Simulation summary

TiNbGe [P4/nmm] by PET-OMat-S (machine-learned potential) (remark: without LO-TO splitting) → highest optical phonon frequency at Γ 360 cm^-1
Au₂Sb [P6₃/mmc], Si at the Sb position (Si_{Sb}), 1 in every 8 substituted by rMS-RPBEl → density of states N(E) averaged over approximately E_F ± 0.4 eV 0.364 states/eV per atom